We ran rVV10 on monoclinic Bi3SbS2Te4 [Pm, #6] and found that its mean atomic volume is 32.7 Å^3/atom.
We ran rev-vdW-DF2 on monoclinic TeOS [P21/m, #11] (remark: doubtful: it relaxed to a cell whose proportions differ from the given one's by over 8%) and found that its mean atomic volume is 18.2 Å^3/atom.